Computed values

formula  symmetry  case  functional  remark  result
CuCdZn<sub>5</sub>O<sub>7</sub>  No. 160  -  MACE-MPA-0 (machine-learned potential)  without LO-TO splitting  highest zone-center phonon frequency 514 cm⁻¹
Ga5Al3As8  R3m  R3m order with 12% unlike pairs  r2SCAN  -  formation energy -0.52 eV per atom
La<sub>2</sub>PdAuAg<sub>4</sub>  No. 1  ordered P1 structure with 67% unlike-atom pairs  SOGGA  doubtful: it includes the strain energy of another functional's geometry  formation energy -0.33 eV per atom
Pd<sub>4</sub>Ag<sub>2</sub>ZnCd  No. 123  -  optB86b-vdW  -  volume 15.8 Å³ per atom